Calculated properties

rev-vdW-DF2//r²SCAN+rVV10 gives MoOCl4 adsorbed on a full inhibitor layer of ethanol (bound by EtOH + OH* → C2H5O* + H2O; 3.4 per nm²) on amorphous SiO2 with 4.1 OH per nm² (1.45 nm² cell) (remark: not checked against measurements; one patch of a glass that a learned potential made; the slab has a lower form) a non-dissociative adsorption energy (negative if bound) of -0.58 eV.